DFT results

[BEEF-vdW on rev-vdW-DF2 geometries] clean Cu(100) single-crystal surface, ordered monolayer of the phosphonic acid C11H25O3P (R-PO(OH)2 → RPO3H* + ½ H2, R = undecyl) (remark: not checked against measurements; a small difference, which magnifies errors): reaction energy per added molecule (on going from 3.94 to 4.51 per nm², negative if favourable) = -2.6 eV